Calculated properties

SnO2:S (P42/mnm, 1.04% of O sites, [S] = 5.7×10²⁰ cm⁻³), neutral dopant array, unrelaxed cell (undoped r2SCAN lattice), site symmetry m, SOC off / TASK on r2SCAN geometries (remark: not checked against measurements; another form is close in energy, and other methods may prefer it) / computed mean energy of the S p level in the gap (above the valence band edge) 0.43 eV / computed bottom of the S p level in the gap (above the valence band edge) 0.42 eV / computed top of the S p level in the gap (above the valence band edge) 0.45 eV / filling of the S p level in the gap 100 % / share on S of the S p level in the gap 48 %